| formula | symmetry | system | method | remark | result |
|---|---|---|---|---|---|
| MnNiAs | P-62m | - | DFT (r2SCAN) | - | volume 13.7 Å³/atom |
| As15Te2S16Br15 (10-2) surface | P1 | - | r²SCAN+rVV10 | may be polar | surface energy 0.23 J/m2 |
| gold (111) surface | - | - | the study of adsorption in BEEF-vdW (on RPBE's structures) | - | spread of the adsorption energy of COOH over BEEF-vdW's ensemble 0.18 eV; spread of the adsorption energy of COOH less that of HCOO over BEEF-vdW's ensemble 0.12 eV; spread of the adsorption energy of HCOO over BEEF-vdW's ensemble 0.20 eV |
| Rb3TaO4 | P213 | - | DFT (r2SCAN) | - | net moment 0.00 μB/atom |
| K2Ba3Mg2H12 | R-3m | - | DD-RSH-CAM with spin-orbit coupling | - | computed band gap 3.67 eV |
| TaO2F | Imma | interstitial H | a hydrogen-like model (on r²SCAN+rVV10's band mass) | a hydrogen-like estimate | interstitial hydrogen's donor level below the conduction-band bottom, by HSE06 0.01 eV; defect's deepest level by HSE06, from the nearer band edge 0.01 eV |
| Ta5S2 | I4/mmm | - | optB88-vdW | - | volume 17.4 Å³/atom |
| Sr16Sn7WO32 (100) surface | P2/m | - | DFT (r2SCAN) | - | surface energy 0.91 J/m2 |
| Fe2CoGe | F-43m | - | DFT (r2SCAN) | - | energy of formation -0.10 eV/atom |
| Pd2PtAl6 | P1 | - | DFT (r2SCAN) | - | volume 16.5 Å³/atom |
| La2MgO4 | P4/nmm | - | hybrid DFT (HSE06) | - | computed least direct gap 4.83 eV; density 6.10 g/cm³; energy above competing phases 82 meV/atom |
| Li29MgZnO(CN2)15(NH2) | Cm | - | DFT (r2SCAN) | - | energy of formation -0.76 eV/atom |
| Mg2Sc7InZrTe14Se2 | R3m | - | DFT (r2SCAN) | - | density 4.92 g/cm³; energy above competing phases 18 meV/atom; cohesive energy 4.13 eV/atom |
| aluminium orthovanadate | Cmcm | - | r²SCAN+rVV10 | - | energy of formation -2.88 eV/atom |
| barium metatantalate | P-31m | - | DFT (r2SCAN) | - | electronic permittivity 3.70; lowest optical vibration at Γ 18 cm⁻¹; highest vibration at Γ, with the longitudinal shift 774 cm⁻¹ |
| Li4Ca2Si2S3 | R-3m | - | DFT (r2SCAN) | - | net moment 0.00 μB/atom |